Calculated properties

monoclinic Ba2Te3O8 (C2/c, #15) was studied in r2SCAN+rVV10, where its bulk modulus B equals 15 GPa.